We ran EAM (force field) on TaAg3 [Pm-3m, No. 221] and found that its atomic volume is 17 A^3/atom.

We ran DFT (PBE) on Cs12Bi3Sb [Pm-3m, No. 221] and found that its atomic volume is 53 A^3/atom.

When AlB3N4 [P-43m] is calculated with DFT-LDA, the atomic volume is 7 A^3/atom.

When PdRuIrNiSi8 [P2/m, No. 10] is calculated with DFT (PBEsol), the atomic volume is 15 A^3/atom.